Computed values

* bare Co(0001) surface, surface Co atom (bonded to H and 9 Co; level with the adsorbate-free surface's top heavy atom; one of 6 alike) beside the adsorbed product of the step SiH2* → SiH* + H* (earlier: SiH4 dissociates at its bond to H, then the fragment gives H to the face), surface coverage 1.19 nm⁻²: PBEsol ΔSCF on r2SCAN+rVV10 geometries (remark: its lab check passed, but had no case like this; its calibration, in a metal, may not carry over; the product may have lower forms; about the mean of a spin-split line) Co 2p3/2 core-level binding energy (CLBE, Fermi-level reference, aligned to one measured peak) 778.19 eV
* bare Ir(111) surface, Co atom (in C11H10Co2O5; bonded to 5 C and Co) of the adsorbed product of the step CCTBA → CO* + C11H10Co2O5* (CCTBA dissociates at its Co-C bond), surface coverage 0.98 nm⁻²: PBEsol ΔSCF on r2SCAN+rVV10 geometries (remark: its lab check passed, but had no case like this; its calibration, in a metal, may not carry over; the product may have lower forms; a charge-transfer final state, so the main line may lie higher; less sure for a transition metal in a compound) Co 2p3/2 core-level binding energy (CLBE, Fermi-level reference, aligned to one measured peak) 779.69 eV